[DFT (PBEsol)] WMo3 in P2/m: density of states within about 0.4 eV of the Fermi level = 0.625 states/eV per atom
[HSE06 hybrid DFT] MoAl2Cu3 in C2 (remark: doubtful: a missing or small moment may come from starting with too little spin, or none): density of states within about 0.4 eV of the Fermi level = 0.448 states/eV per atom
[vdW-DF2] L12 VPd3, palladium-site platinum, 1 in 24: density of states within about 0.4 eV of the Fermi level = 1.053 states/eV per atom, spin polarisation near the Fermi level = 71.92 %, largest spin moment on one atom = 1.346 μB
[r2SCAN meta-GGA] Ti3Zn3N in Fd-3m, zinc-site magnesium (6-fold site), 1 in 12: density of states within about 0.4 eV of the Fermi level = 0.694 states/eV per atom
[WC] La3Pt2Si4 in C2/m, neutral silicon self-interstitial, 27-atom cell: density of states within about 0.4 eV of the Fermi level = 0.559 states/eV per atom
[WC] delafossite PdCoO2 in R-3m, cobalt-site scandium, 1 in 7: density of states within about 0.4 eV of the Fermi level = 0.361 states/eV per atom
[DFT (PBEsol)] tetragonal VIr, vanadium-site tantalum, 1 in 16: density of states within about 0.4 eV of the Fermi level = 1.026 states/eV per atom
[rMS-RPBEl] YAu4Sn in P4/mmm, neutral tin vacancy, 24-atom cell: density of states within about 0.4 eV of the Fermi level = 0.380 states/eV per atom